DFT results

Formula & Symmetry & Method & Centroid of the Zn-projected phonon DOS [1/cm] & Centroid of the In-projected phonon DOS [1/cm] & Centroid of the Al-projected phonon DOS [1/cm] & Centroid of the O-projected phonon DOS [1/cm] \\
\hline
ZnInAlO4 & Cmcm, No. 63 & DFT-r2SCAN & 180 & 176 & 468 & 465 \\